First-principles data

crystal; symmetry; method; result; experimental value
BeGaAsTe; P3m1; r²SCAN+rVV10; "crystal density 5.19 g/cc; signed distance to the hull of all other phases (positive above) 25 meV/atom; energy of cohesion 3.55 eV/atom"; -
RbGaO2; Pbca; r²SCAN+rVV10; "crystal density 4.85 g/cc; signed distance to the hull of all other phases (positive above) -74 meV/atom; energy of cohesion 4.42 eV/atom"; -
Hf2B2N; R-3m; PBEsol; "crystal density 12.48 g/cc; signed distance to the hull of all other phases (positive above) 49 meV/atom; electronic density of states at the Fermi level N(EF) 0.20 per eV per atom"; -
NaNi4O5; C2/m; r²SCAN; "crystal density 6.10 g/cc; signed distance to the hull of all other phases (positive above) 31 meV/atom; energy of cohesion 4.62 eV/atom; electronic density of states at the Fermi level N(EF) 0.45 per eV per atom"; -
LiSc3Au4; Im-3m; PBEsol; "crystal density 10.65 g/cc; electronic density of states at the Fermi level N(EF) 0.70 per eV per atom"; -
CsSbAs; I-4; r²SCAN+rVV10; "crystal density 4.27 g/cc; signed distance to the hull of all other phases (positive above) 46 meV/atom; energy of cohesion 2.65 eV/atom"; -
Nb3B2; P4/mbm; r²SCAN; "crystal density 7.86 g/cc; signed distance to the hull of all other phases (positive above) -32 meV/atom; energy of cohesion 7.05 eV/atom; electronic density of states at the Fermi level N(EF) 0.27 per eV per atom"; density = 7.95 g/cm³ (tetragonal, theoretical density from lattice)
Mn3Co4Ge; I4/mmm; r²SCAN; "crystal density 8.55 g/cc; signed distance to the hull of all other phases (positive above) 37 meV/atom; energy of cohesion 4.25 eV/atom; electronic density of states at the Fermi level N(EF) 0.63 per eV per atom"; -